Calculations on Tm2O2Te (space group P-3m1) with hybrid DFT (HSE06) (remark: doubtful: the run may have ended in a false, metastable or unconverged electronic or spin state) yield a density of states within about 0.2 eV of the Fermi energy of 1.016 states/eV per atom, a degree of spin polarisation around EF of -88.63 % and a maximum atom-resolved spin moment of 1.672 μB. With SG4, we obtain for Ge4SiC (space group P3m1) (-2% biaxial strain in the (0001) plane) a density of states within about 0.2 eV of the Fermi energy of 0.245 states/eV per atom, a strain-induced change in total energy of 7.756 meV atom⁻¹ and a mean in-plane stress σ∥ (positive = tensile) of -3.032 GPa. With PBEsol+SOC, we obtain for Ti2Rh2Co2ZnAl (space group P-4m2) a density of states within about 0.2 eV of the Fermi energy of 0.624 states/eV per atom. Calculations on TiTlBr6 (space group R-3) with DFT (r2SCAN) yield a density of states within about 0.2 eV of the Fermi energy of 0.450 states/eV per atom.